Simulation summary

Within r2SCAN, europium-151 Mössbauer spectra of orthorhombic europium aluminum sulfide (EuAl₄S₇) [Pmn2₁, orthorhombic] is found to have an isomer shift against EuF3 (Eu) of -14.9 mm/s, a quadrupole coupling (Eu) of -8.38 mm/s, a field gradient Vzz (Eu) of -6.67 ×10²¹ V/m² and a field gradient's asymmetry (Eu) of 0.03.

Within r2SCAN, the 151Eu Mössbauer spectrum of EuAt2·2H2O [C2/c] is found to have an isomer shift against EuF3 (Eu) of -15.3 mm/s, a quadrupole coupling (Eu) of 16.27 mm/s, a field gradient Vzz (Eu) of 12.9 ×10²¹ V/m² and a field gradient's asymmetry (Eu) of 0.62.